First-principles data

C-doped BAs (F-43m, 6.25% of B sites substituted, 2.3×10²¹ cm⁻³), neutral dopants arranged periodically, fixed undoped r2SCAN cell, without spin-orbit interaction / HSE06 on r²SCAN geometries (remark: not checked against measurements) / shift of the valence band edge on doping (aligned at the host's cores): -0.129 eV / spectral weight kept by the valence band edge: 98 % / share of the valence band edge on C: 2.9 % / shift of the conduction band edge on doping (aligned at the host's cores): -0.262 eV / spectral weight kept by the conduction band edge: 86 % / share of the conduction band edge on C: 9.5 %
AlP (space group F-43m) doped with 7.6×10²⁰ cm⁻³ Si occupying 3.12% of the Al sublattice, neutral dopants arranged periodically, fixed undoped r2SCAN cell, without spin-orbit interaction / TASK on r²SCAN geometries (remark: not checked against measurements) / shift of the valence band edge on doping (aligned at the host's cores): -0.031 eV / spectral weight kept by the valence band edge: 99 % / share of the valence band edge on Si: 0.3 % / shift of the conduction band edge on doping (aligned at the host's cores): -0.098 eV / spectral weight kept by the conduction band edge: 98 % / share of the conduction band edge on Si: 4.2 %
HfS2(P-3m1):Cl_S 5.56%, 1.7×10²¹ cm⁻³, periodically doped bulk layered solid, neutral dopants, cell held at the pristine r2SCAN+rVV10 size and shape, no spin-orbit interaction / r²SCAN on r²SCAN+rVV10 geometries (remark: not checked against measurements) / shift of the valence band edge on doping (aligned at the host's cores): -0.144 eV / spectral weight kept by the valence band edge: 90 % / share of the valence band edge on Cl: 1.4 % / shift of the conduction band edge on doping (aligned at the host's cores): -0.020 eV / spectral weight kept by the conduction band edge: 97 % / share of the conduction band edge on Cl: 0.4 %
InN (P63mc) with Sn on 2.78% of the In sites (8.9×10²⁰ cm⁻³), periodic array of neutral dopants, at the undoped r2SCAN lattice, no spin-orbit coupling / TASK on r²SCAN geometries (remark: not checked against measurements) / shift of the valence band edge on doping (aligned at the host's cores): -0.036 eV / spectral weight kept by the valence band edge: 96 % / share of the valence band edge on Sn: 0.2 % / shift of the conduction band edge on doping (aligned at the host's cores): -0.109 eV / spectral weight kept by the conduction band edge: 99 % / share of the conduction band edge on Sn: 1.8 %
Cl-doped InAs (F-43m, 6.25% of As sites substituted, 1.1×10²¹ cm⁻³), periodic array of neutral dopants, at the undoped r2SCAN+rVV10 lattice, site symmetry mm2, no spin-orbit coupling / DFT-r2SCAN (remark: not checked against measurements; the host is distorted throughout the cell) / shift of the valence band edge on doping (aligned at the host's cores): -0.135 eV / spectral weight kept by the valence band edge: 77 % / share of the valence band edge on Cl: 1.1 %
Si3Ge (P-4m2) with Te on 0.694% of the Si sites (2.5×10²⁰ cm⁻³), ordered alloy, periodic array of neutral dopants, site beside 2 Si and 2 Ge, at the undoped r2SCAN lattice, site symmetry mm2, no spin-orbit coupling / LAK on r²SCAN geometries (remark: not checked against measurements; another form is close in energy, and other methods may prefer it; its carriers are neither clearly free nor bound) / shift of the valence band edge on doping (aligned at the host's cores): -0.023 eV / spectral weight kept by the valence band edge: 98 % / share of the valence band edge on Te: 0.6 % / spin splitting of the valence band edge (minority minus majority): 0.001 eV / shift of the conduction band edge on doping (aligned at the host's cores): -0.047 eV / spectral weight kept by the conduction band edge: 98 %
GaSb (F-43m) with Cd on 1.56% of the Ga sites (2.7×10²⁰ cm⁻³), periodic array of neutral dopants, at the undoped r2SCAN+rVV10 lattice, no spin-orbit coupling / DFT-r2SCAN (remark: not checked against measurements) / shift of the valence band edge on doping (aligned at the host's cores): 0.056 eV / spectral weight kept by the valence band edge: 96 % / share of the valence band edge on Cd: 1.2 % / shift of the conduction band edge on doping (aligned at the host's cores): 0.030 eV / spectral weight kept by the conduction band edge: 97 % / share of the conduction band edge on Cd: 0.1 %
rutile GeO2 (P42/mnm) with Sb/(Sb+Ge) = 2.08% (7.5×10²⁰ cm⁻³), neutral dopants arranged periodically, fixed undoped r2SCAN cell, without spin-orbit interaction / TASK on r²SCAN geometries (remark: not checked against measurements) / shift of the valence band edge on doping (aligned at the host's cores): -0.035 eV / spectral weight kept by the valence band edge: 99 % / share of the valence band edge on Sb: 0.0 % / shift of the conduction band edge on doping (aligned at the host's cores): -0.093 eV / spectral weight kept by the conduction band edge: 98 % / share of the conduction band edge on Sb: 4.0 %
Br-doped ZnSe (F-43m, 6.25% of Se sites substituted, 1.4×10²¹ cm⁻³), neutral dopants arranged periodically, fixed undoped r2SCAN cell, without spin-orbit interaction / TASK on r²SCAN geometries (remark: not checked against measurements) / shift of the valence band edge on doping (aligned at the host's cores): -0.115 eV / spectral weight kept by the valence band edge: 95 % / share of the valence band edge on Br: 1.5 % / shift of the conduction band edge on doping (aligned at the host's cores): -0.150 eV / spectral weight kept by the conduction band edge: 99 % / share of the conduction band edge on Br: 2.1 %
SiGe (space group F-43m) doped with 3.7×10²⁰ cm⁻³ V occupying 1.56% of the Si sublattice, ordered alloy, neutral dopants in a periodic supercell, undoped r2SCAN lattice parameters, without SOC / TASK on r²SCAN geometries (remark: not checked against measurements) / shift of the valence band edge on doping (aligned at the host's cores): -0.017 eV / spectral weight kept by the valence band edge: 92 % / share of the valence band edge on V: 5.7 % / spin splitting of the valence band edge (minority minus majority): 0.115 eV / shift of the conduction band edge on doping (aligned at the host's cores): 0.023 eV / spectral weight kept by the conduction band edge: 83 %
rutile GeO2 (P42/mnm) with F on 1.04% of the O sites (7.5×10²⁰ cm⁻³), periodic array of neutral dopants, at the undoped r2SCAN lattice, no spin-orbit coupling / DFT-r2SCAN (remark: not checked against measurements) / shift of the valence band edge on doping (aligned at the host's cores): -0.027 eV / spectral weight kept by the valence band edge: 98 % / share of the valence band edge on F: 0.1 % / shift of the conduction band edge on doping (aligned at the host's cores): -0.067 eV / spectral weight kept by the conduction band edge: 99 % / share of the conduction band edge on F: 0.3 %
CdTe (space group F-43m) doped with 9.0×10²⁰ cm⁻³ I occupying 6.25% of the Te sublattice, periodic impurity array (q = 0), undoped r2SCAN+rVV10 latt. params., w/o SOC / DFT-r2SCAN (remark: not checked against measurements) / shift of the valence band edge on doping (aligned at the host's cores): -0.099 eV / spectral weight kept by the valence band edge: 95 % / share of the valence band edge on I: 1.6 % / shift of the conduction band edge on doping (aligned at the host's cores): -0.090 eV / spectral weight kept by the conduction band edge: 99 % / share of the conduction band edge on I: 1.8 %